HISS run on Y3Ge2 (space group #127), (100)-oriented surface, film thickness 3.8 Å finished: electronic DOS in a window of about ±0.2 eV centered on the Fermi energy = 1.004 states/eV per atom
DFT (PBEsol) run on Pd2CuSn4 (space group #166), (10-11)-oriented surface, film thickness 7.4 Å finished: electronic DOS in a window of about ±0.2 eV centered on the Fermi energy = 0.403 states/eV per atom
DFT (r2SCAN) run on Al4Si (space group #87), (101)-oriented surface, film thickness 13.5 Å (remark: doubtful) finished: electronic DOS in a window of about ±0.2 eV centered on the Fermi energy = 0.340 states/eV per atom
hybrid DFT (HSE06) run on ordered Ba0.5Sr0.25Ca0.25 (space group #160) finished: electronic DOS in a window of about ±0.2 eV centered on the Fermi energy = 1.081 states/eV per atom, avg. Fermi velocity vF = 2.878 10⁵ m/s
PBEsol+SOC run on Pt6Ni2Al, thin (001)-oriented layer, film thickness ~8 Å, plane indexed on the ordered lattice, Pd replacing the outermost Pt atoms finished: electronic DOS in a window of about ±0.2 eV centered on the Fermi energy = 1.295 states/eV per atom, maximum atom-resolved spin moment = 0.251 μ_B, largest single-atom μ_orb (magnitude) = 0.019 μ_B
hybrid DFT (HSE06) run on MgTiAu4 (space group P4/mmm), (101) surface, 12.7 Å film finished: electronic DOS in a window of about ±0.2 eV centered on the Fermi energy = 0.452 states/eV per atom
LDA (VWN) run on CrRh3 (space group Pm-3m), (111) surface, 8.6 Å film finished: electronic DOS in a window of about ±0.2 eV centered on the Fermi energy = 1.277 states/eV per atom, spin polarisation near the Fermi level = 23.01 %, maximum atom-resolved spin moment = 2.567 μ_B
HSE03+SOC run on TaNiAl2 (space group #123), (110)-oriented surface, film thickness 10.0 Å finished: electronic DOS in a window of about ±0.2 eV centered on the Fermi energy = 0.409 states/eV per atom
DFT (r2SCAN) run on Mg3AuZn2 (space group #123), (110)-oriented surface, film thickness 4.7 Å (remark: doubtful) finished: electronic DOS in a window of about ±0.2 eV centered on the Fermi energy = 0.380 states/eV per atom
N12 run on NiPtBi2 (space group #164) finished: electronic DOS in a window of about ±0.2 eV centered on the Fermi energy = 0.566 states/eV per atom, avg. Fermi velocity vF = 7.271 10⁵ m/s
r²SCAN+SOC run on MgLaRhGe2 (space group #119) finished: electronic DOS in a window of about ±0.2 eV centered on the Fermi energy = 0.397 states/eV per atom
r²SCAN+SOC run on MgLaCu2Al (space group #119), (100)-oriented surface, film thickness 8.3 Å (remark: doubtful) finished: electronic DOS in a window of about ±0.2 eV centered on the Fermi energy = 0.804 states/eV per atom
r²SCAN-L run on NpOs2Si2 (space group #139) finished: electronic DOS in a window of about ±0.2 eV centered on the Fermi energy = 0.683 states/eV per atom, spin polarisation near the Fermi level = 18.09 %, maximum atom-resolved spin moment = 3.497 μ_B
DFT (PBEsol) run on Mg2Pd3Zn4 (space group C2/m), (010) surface, 5.9 Å film finished: electronic DOS in a window of about ±0.2 eV centered on the Fermi energy = 0.390 states/eV per atom
DFT (r2SCAN) run on VNi3 (space group #59) finished: electronic DOS in a window of about ±0.2 eV centered on the Fermi energy = 0.785 states/eV per atom
hybrid DFT (HSE06) run on cubic CaAuBi finished: electronic DOS in a window of about ±0.2 eV centered on the Fermi energy = 0.064 states/eV per atom
vdW-DF-C09 run on AuCu2Zn (space group #25), (110)-oriented surface, film thickness 10.8 Å finished: electronic DOS in a window of about ±0.2 eV centered on the Fermi energy = 0.334 states/eV per atom
DFT (r2SCAN) run on TiPtNiZn (space group #119), (100)-oriented surface, film thickness 3.8 Å (remark: doubtful) finished: electronic DOS in a window of about ±0.2 eV centered on the Fermi energy = 0.414 states/eV per atom
HISS run on Pd3Au2AgSn6 (space group #12), (100)-oriented surface, film thickness 13.2 Å (remark: doubtful) finished: electronic DOS in a window of about ±0.2 eV centered on the Fermi energy = 0.285 states/eV per atom
r²SCAN+D4 run on ordered Ba0.5Ca0.5Au (space group #123) finished: electronic DOS in a window of about ±0.2 eV centered on the Fermi energy = 0.658 states/eV per atom, avg. Fermi velocity vF = 5.371 10⁵ m/s
DFT (PBEsol) run on ordered Zr0.5Ti0.5N (space group #12), (010)-oriented surface, film thickness 7.8 Å finished: electronic DOS in a window of about ±0.2 eV centered on the Fermi energy = 0.547 states/eV per atom
r²SCAN+SOC run on MgY3Ir3Zn2 (space group #38), (010)-oriented surface, film thickness 18.3 Å finished: electronic DOS in a window of about ±0.2 eV centered on the Fermi energy = 0.425 states/eV per atom
DFT (PBEsol) run on Rh2O3(II)-type diiron trioxide, (100)-oriented surface, film thickness 10.3 Å finished: electronic DOS in a window of about ±0.2 eV centered on the Fermi energy = 0.673 states/eV per atom, spin polarisation near the Fermi level = -87.66 %, maximum atom-resolved spin moment = 2.368 μ_B
hybrid DFT (HSE06) run on CaAg2In, thin (10-10)-oriented layer, thickness ≈ 8 Å, indices referred to the ordered cell finished: electronic DOS in a window of about ±0.2 eV centered on the Fermi energy = 0.480 states/eV per atom
WC run on K4PdAs2 (space group #166) finished: electronic DOS in a window of about ±0.2 eV centered on the Fermi energy = 0.812 states/eV per atom
DFT (PBEsol) run on molybdenum(IV) oxide, thin (111)-oriented layer, ≈8 Å thick, O → S substitution at the outermost O sites finished: electronic DOS in a window of about ±0.2 eV centered on the Fermi energy = 0.667 states/eV per atom, spin polarisation near the Fermi level = -7.65 %, maximum atom-resolved spin moment = 1.213 μ_B
vdW-DF-C09 run on Ti6MoCo5 (space group #65), (010)-oriented surface, film thickness 18.8 Å finished: electronic DOS in a window of about ±0.2 eV centered on the Fermi energy = 0.833 states/eV per atom
SOGGA run on Mg2La8In (space group #12), (001)-oriented surface, film thickness 15.2 Å finished: electronic DOS in a window of about ±0.2 eV centered on the Fermi energy = 1.246 states/eV per atom
DFT (LDA) run on VIr2 (space group #141), (101)-oriented surface, film thickness 11.2 Å finished: electronic DOS in a window of about ±0.2 eV centered on the Fermi energy = 0.971 states/eV per atom, maximum atom-resolved spin moment = 0.018 μ_B
hybrid DFT (HSE06) run on BaAgSn (space group #129), (100)-oriented surface, film thickness 9.7 Å finished: electronic DOS in a window of about ±0.2 eV centered on the Fermi energy = 0.592 states/eV per atom
DFT (LDA) run on MnTa2S6 (space group #12), nanosheet, 2-layer stack finished: electronic DOS in a window of about ±0.2 eV centered on the Fermi energy = 0.318 states/eV per atom, spin polarisation near the Fermi level = -61.57 %, maximum atom-resolved spin moment = 1.438 μ_B
DFT (PBEsol) run on ZrNiAuAl (space group #164) finished: electronic DOS in a window of about ±0.2 eV centered on the Fermi energy = 0.496 states/eV per atom, Hill shear modulus = 69.29 GPa, VRH-averaged elastic modulus E = 181.2 GPa, elastic stiffness c11 = 259.6 GPa, elastic stiffness c12 = 115.9 GPa, elastic stiffness c13 = 100.0 GPa